Cu [Fm-3m], F-F pair (F on Cu's site), 108-site supercell by r2SCAN (remark: the two sharing one site, which wasn't tried, may be lower) => F–F distance in the lowest-energy configuration found 2.45 Å